| Crystal | Space group | Case | Functional | Remark | Result |
|---|---|---|---|---|---|
| Cr_W-V_S defect pair in a free-standing 2H-WS2 monolayer | - | - | hybrid DFT (HSE06) | - | stable charge state, max. 0.00 e; lowest stable charge state -1 e |
| wurtzite BeO | P63mc | interstitial Co | r²SCAN with HSE06 band edges | a lower state may be missing; a further charge may be stable | most positive stable charge 3 e; minimum stable charge state -3 e |
| ZnTe | - | Cr interstitial defect (Cr(i)) | hybrid DFT (HSE06) | a lower state may be missing; a charge may not be stable; this method missed its lab check | most positive stable charge 2 e |
| yttrium aluminum garnet (Y3Al5O12) | - | S at the O position (S(O)) | DD-RSH-CAM | a further charge may be stable | most positive stable charge 6 e; minimum stable charge state 0.00 e |